Crystal; Space group; Functional; Density of states within about 0.4 eV of the Fermi energy [states/eV per atom]
PdCoSi4; P4/mmm; DFT (PBEsol); 0.242